DFT results

Rh5 Ta4 (I4/mmm, tetragonal)
functional: PET-OMat-S (machine-learned potential)
remark: doubtful: the cell is unstable against strain in DFT
C44: 132.9 GPa
ν (Hill average): 0.339
longitudinal sound speed in the polycrystalline material: 4.852 km/s
polycrystalline transverse sound velocity: 2.393 km/s
elastic Debye temperature θ_D: 318.8 K

Au6 Ge1 Sr1 (R-3m, rhombohedral)
functional: PET-OMat-S (machine-learned potential)
C44: 7.03 GPa
ν (Hill average): 0.411

BaSrTi2O6 (R3m)
functional: N12
C44: 39.00 GPa
ν (Hill average): 0.307
longitudinal sound speed in the polycrystalline material: 5.931 km/s
polycrystalline transverse sound velocity: 3.130 km/s
elastic Debye temperature θ_D: 451.7 K

Ni12 Sb3 Zn1 (P4/mmm, tetragonal)
functional: SevenNet-0 (machine-learned potential)
C44: 57.42 GPa
ν (Hill average): 0.377

Cl6 Fr2 In1 Sc1 (Fm-3m, cubic)
functional: GGA-PBEsol
C44: 3.80 GPa
ν (Hill average): 0.341
longitudinal sound speed in the polycrystalline material: 2.747 km/s
polycrystalline transverse sound velocity: 1.348 km/s
elastic Debye temperature θ_D: 141.3 K

Ga1 Mn1 Ni6 (P-6m2, hexagonal)
functional: PET-OMat-S (machine-learned potential)
C44: 55.15 GPa
frequency of the highest optical mode at Γ in the computed cell: 285.6 cm-1
ν (Hill average): 0.316
longitudinal sound speed in the polycrystalline material: 5.418 km/s
polycrystalline transverse sound velocity: 2.811 km/s
elastic Debye temperature θ_D: 416.9 K

Cd5 S1 Se1 Te3 (R3m, rhombohedral)
functional: GGA-PBEsol
C44: 12.36 GPa
ν (Hill average): 0.357
longitudinal sound speed in the polycrystalline material: 3.395 km/s
polycrystalline transverse sound velocity: 1.602 km/s
elastic Debye temperature θ_D: 170.8 K

F6 La1 Na1 Sr1 (P3, trigonal)
functional: SevenNet-0 (machine-learned potential)
C44: 34.99 GPa
ν (Hill average): 0.283